DFT results

r²SCAN+rVV10 predicts that K2UO2I4 (space group No. 12) has a nearest neighbours (U–O) of 1.76 Å, a nearest neighbours (U–I) of 3.06 Å and a nearest neighbours (K–I) of 3.61 Å.
r2SCAN gives Y2MnCo3Ge4 (space group No. 115) a nearest neighbours (Co–Ge) of 2.31 Å, a nearest neighbours (Mn–Ge) of 2.53 Å and a nearest neighbours (Y–Ge) of 3.06 Å.
r²SCAN+U predicts that Ca2Ni2O5 (space group Pbam) has a nearest neighbours (Ni–O) of 1.85 Å and a nearest neighbours (Ca–O) of 2.38 Å.
r2SCAN gives IrSe2 (space group No. 12) a nearest neighbours (Ir–Se) of 2.44 Å.
r2SCAN gives PtZn2 (space group Cmcm) a nearest neighbours (Pt–Zn) of 2.65 Å and a nearest neighbours (Zn–Zn) of 2.65 Å.
r2SCAN gives LaPd4Si12 (space group No. 204) a nearest neighbours (Si–Si) of 2.35 Å, a nearest neighbours (Pd–Si) of 2.44 Å and a nearest neighbours (La–Si) of 3.26 Å.
r2SCAN gives BaMgAu2Si2 (space group No. 164) a nearest neighbours (Au–Si) of 2.53 Å, a nearest neighbours (Mg–Au) of 2.86 Å and a nearest neighbours (Ba–Si) of 3.44 Å.
r2SCAN gives normal spinel Mg2SnO4 (space group Fd-3m) a nearest neighbours (Sn–O) of 1.97 Å and a nearest neighbours (Mg–O) of 2.08 Å.
r2SCAN gives Na2AgCuF6 (space group No. 14) a nearest neighbours (Cu–F) of 1.91 Å, a nearest neighbours (Ag–F) of 2.23 Å and a nearest neighbours (Na–F) of 2.28 Å.
r2SCAN gives Zr6InGa3 (space group No. 63) a nearest neighbours (Ga–Ga) of 2.56 Å, a nearest neighbours (In–Ga) of 2.65 Å and a nearest neighbours (Zr–Ga) of 2.78 Å.
r2SCAN gives NaV2SbO8 (space group No. 12) a nearest neighbours (V–O) of 1.60 Å, a nearest neighbours (Sb–O) of 1.97 Å and a nearest neighbours (Na–O) of 2.42 Å.
r2SCAN gives TbTmCu2O2Se2 (space group P4mm) a nearest neighbours (Tm–O) of 2.19 Å, a nearest neighbours (Tb–O) of 2.25 Å and a nearest neighbours (Cu–Se) of 2.49 Å.
r2SCAN gives SnP4O12 (space group No. 60) a nearest neighbours (P–O) of 1.45 Å and a nearest neighbours (Sn–O) of 2.00 Å.
r²SCAN+U gives Sr2FeAl3O8 (space group No. 4) a nearest neighbours (Al–O) of 1.75 Å, a nearest neighbours (Fe–O) of 1.86 Å and a nearest neighbours (Sr–O) of 2.51 Å.
r2SCAN predicts that CoPd4Al5 (space group P4/mmm) has a nearest neighbours (Co–Al) of 2.51 Å and a nearest neighbours (Pd–Al) of 2.62 Å.
r²SCAN+rVV10 gives C26H38N4NiO4 (space group No. 2) a nearest neighbours (H–C) of 1.08 Å, a nearest neighbours (C–O) of 1.28 Å, a nearest neighbours (N–C) of 1.29 Å, a nearest neighbours (C–C) of 1.37 Å and a nearest neighbours (Ni–O) of 2.00 Å.
r2SCAN gives La3FeGe2 (space group No. 62) a nearest neighbours (Fe–Ge) of 2.54 Å, a nearest neighbours (La–Fe) of 3.04 Å and a nearest neighbours (La–Ge) of 3.12 Å.
r2SCAN predicts that RhZn3Ga (space group P213) has a nearest neighbours (Rh–Ga) of 2.47 Å and a nearest neighbours (Rh–Zn) of 2.62 Å.
r²SCAN+U gives CoAlF6 (space group No. 2) a nearest neighbours (Al–F) of 1.79 Å and a nearest neighbours (Co–F) of 1.90 Å.
r2SCAN gives La5As2O10Br (space group No. 12) a nearest neighbours (As–O) of 1.76 Å, a nearest neighbours (La–O) of 2.34 Å and a nearest neighbours (O–Br) of 3.33 Å.
r2SCAN gives NpCuAsH (space group No. 129) a nearest neighbours (Np–H) of 2.34 Å and a nearest neighbours (Cu–As) of 2.49 Å.
r2SCAN gives La12InSi5 (space group No. 71) a nearest neighbours (Si–Si) of 2.39 Å, a nearest neighbours (La–Si) of 3.06 Å and a nearest neighbours (La–In) of 3.51 Å.
r2SCAN predicts that SrBi(BF4)F6 (space group P21/c) has a nearest neighbours (B–F) of 1.40 Å, a nearest neighbours (Bi–F) of 1.97 Å and a nearest neighbours (Sr–F) of 2.46 Å.
r²SCAN+rVV10 gives BaAg2SiTe2S2 (space group Fmm2) a nearest neighbours (Si–S) of 2.11 Å, a nearest neighbours (Si–Te) of 2.52 Å, a nearest neighbours (Ag–Te) of 2.75 Å and a nearest neighbours (Ba–S) of 3.32 Å.